{"compound": "orthorhombic Na2CuMgBr5", "space_group": "Cmc21", "method": "r2SCAN+rVV10 shifted to the HSE06 gap", "refractive index at 589 nm (along a)": 1.86, "refractive index at 589 nm (along b)": 1.85, "refractive index at 589 nm (along c)": 1.85}
{"compound": "rhombohedral Zr3TiAl8", "space_group": "R3m", "method": "r2SCAN", "absorption of a small sphere in water (400 to 700 nm) [μm²/μm³]": 12, "absorption of a small sphere in water (700 to 1350 nm) [μm²/μm³]": 3.6}